compound & symmetry & case & functional & integrated spin magnetization in the atom's Voronoi volume [electrons] \\
\hline
3C-SiC & F-43m & Ag on Si's site, 3C polytype, charge -1, spin 1, about C3v symmetry, nucleus: Si with 4 C at 1.84 to 1.90 Å, 1.84 Å from the atom with the most spin, mean of 6 alike & r2SCAN on HSE06 geometries & 0.012 \\
monoclinic HfO2 & P21/c & Ca on Hf's site next to Nb on Hf's site, charge -2, spin 1/2, about C1 symmetry, nucleus: Hf with 7 O at 2.06 to 2.26 Å, 3.44 Å from the atom with the most spin & DD-PBE0 on HSE06 geometries & 0.004 \\